r²SCAN gives Co at the bcc Nb Σ5 (310)[001] symmetric tilt GB (areal solute density 1/0.86 nm⁻²) (remark: only its sign was checked against measurements; the two sides sheared, so it depends on the coverage) a Rice-Wang change in work of separation per solute atom, solute left in its as-cleaved position (negative if embrittling) of 0.95 eV and a segregation-induced change in ideal work of fracture per unit area, solute staying at its as-cleaved site of 0.18 J/m^2.
transition-state theory on HSE06-D3(BJ)//r2SCAN+rVV10 gives the reaction O-H* + MoCl5 → O-MoCl4* + HCl at a full inhibitor layer of methanesulfonic acid (bound by MeSO3H + OH* → CH3SO3* + H2O; 3.6 per nm²) on a-Al2O3 slab with 7.2 surface OH per nm² (at a gas pressure of 10 Pa, in a 1.11 nm² simulation cell) (remark: not checked against measurements; a surface atom is drawn up, over an unknown barrier; an unconfirmed saddle; one patch of a glass that a learned potential made; other bonds change too; the slab has a lower form; with estimated vibrations) a log10(net TOF / s⁻¹) at 250 °C, without competing reactions of -11.0, a log10(net TOF / s⁻¹) at 400 °C, without competing reactions of -9.1 and a log10(net TOF / s⁻¹) at 550 °C, without competing reactions of -7.8.
PBEsol on r2SCAN geometries gives dissolved Al in MoC in P-6m2 (rich limits set by the pure elements or spontaneous vacancies, ignoring other compounds) (remark: the same calculation in r2SCAN missed its lab check) an equilibrium activation energy for diffusion by the Mo vacancy mechanism, relative to its most stable site (Mo-rich limit) of 8.64 eV and an equilibrium activation energy Q for diffusion via Mo vacancies in the C-rich limit, measured from its lowest-energy site of 8.19 eV.
rev-vdW-DF2 predicts that N at a subsurface interstitial site of Ir(111) (N coverage 10.3 atoms/nm² (6 per cell), most weakly bound atom at its most stable site 2.15–4.3 Å below the surface, the rest staying adsorbed) has a vertical offset of N above the highest atoms of the clean substrate of -2.72 angstrom, a distance from the nitrogen atom to its nearest iridium neighbor of 1.91 angstrom, a distance d_N–N to the nearest neighbouring N of the overlayer of 4.22 angstrom and a Bader charge of the nitrogen atom of -0.81 e.